DFT results

compound	symmetry	theory	result
Sr$_{5}$CaSn$_{2}$O$_{2}$	I4/mmm	r2SCAN	crystallographic density D$_{x}$ 4.696 g/cm3; mean distance to the closest neighbouring atom 2.733 Å; a-axis lattice constant 7.252 Å; lattice constant c 10.05 Å; average distance from Ca to its 2 nearest neighbors 2.431 Å; average distance from Sr to its 2 nearest neighbors 2.571 Å
AgAlSiO$_{4}$	I$\bar{4}$	r2SCAN	crystallographic density D$_{x}$ 4.016 g/cm3; mean distance to the closest neighbouring atom 1.758 Å; a-axis lattice constant 4.922 Å; lattice constant c 7.748 Å; average O-site bond length (3 nearest neighbors) 1.932 Å
Sc$_{2}$CuSn	F$\bar{4}$3m	PBEsol	crystallographic density D$_{x}$ 5.849 g/cm3; mean distance to the closest neighbouring atom 2.928 Å; a-axis lattice constant 6.761 Å; average Sc-site bond length (8 nearest neighbors) 2.928 Å
Mg$_{2}$In$_{2}$O$_{5}$	R3m	HSE06	crystallographic density D$_{x}$ 5.132 g/cm3; mean distance to the closest neighbouring atom 2.015 Å; a-axis lattice constant 3.442 Å; lattice constant c 33.90 Å; average Mg-site bond length (4 nearest neighbors) 2.029 Å
ordered GeS$_{0.5}$Se$_{0.5}$	R$\bar{3}$m	r2SCAN	crystallographic density D$_{x}$ 5.107 g/cm3; mean distance to the closest neighbouring atom 2.734 Å; a-axis lattice constant 3.893 Å; lattice constant c 19.05 Å; average Ge-site bond length (6 nearest neighbors) 2.752 Å
In$_{5}$Sb$_{3}$Te$_{3}$	Pmm2	r2SCAN	crystallographic density D$_{x}$ 5.436 g/cm3; mean distance to the closest neighbouring atom 2.802 Å; a-axis lattice constant 4.558 Å; length of lattice vector b 13.66 Å; lattice constant c 6.487 Å; average distance from In to its 4 nearest neighbors 2.830 Å
GaAlN2	C2/m	r2SCAN	crystallographic density D$_{x}$ 4.960 g/cm3; mean distance to the closest neighbouring atom 1.901 Å; a-axis lattice constant 10.51 Å; length of lattice vector b 3.300 Å; lattice constant c 5.718 Å; angle between the a and c axes of the conventional cell 122.6 degrees
CaPbMo$_{2}$O$_{8}$	I$\bar{4}$	r2SCAN	crystallographic density D$_{x}$ 5.610 g/cm3; mean distance to the closest neighbouring atom 1.903 Å; a-axis lattice constant 5.347 Å; lattice constant c 11.74 Å; average distance from Pb to its 8 nearest neighbors 2.586 Å; average distance from Ca to its 8 nearest neighbors 2.504 Å